First-principles data

Task: estimate the r2SCAN result for a (100)-oriented tetragonal Cs2IrFCl5 surface (space group I4mm, no. 107) (slab thickness = 7.1 Å).
Answer: E_surf 0.1 J/m2

Q: What does HSE06 give for a (101)-oriented tetragonal Ti5RhSb2 surface (space group I4/mcm, no. 140) (slab thickness = 9.2 Å)?
A: The work function Φ is 3.8 eV.

Task: estimate the MACE-MPA-0 (machine-learned potential) result for V_Sc^{×} in tetragonal K2Sc2Bi2Se (space group I4/mmm, no. 139) (vs. pure elements, 35 atoms/cell) (remark: doubtful: the cell, or its vacuum, may be too small for this result).
Answer: formation enthalpy 1.2 eV

Q: What does r2SCAN give for Ta10MoWCo8 (space group I4/mmm)?
A: The calculated density is 14.58 g cm⁻³, the average nearest-neighbour interatomic distance is 2.660 Å, the cell parameter a is 4.494 Å, the lattice constant c is 28.88 Å, the average distance between Mo and its 14 nearest neighbours is 2.914 Å and the average distance between W and its 14 nearest neighbours is 2.914 Å.